Computed values

compound  case  functional  remark  formation energy [eV]
sinoite (Si2N2O)  neutral Vac_O, 40-atom supercell, elemental reference states  PBEsol  doubtful  5.57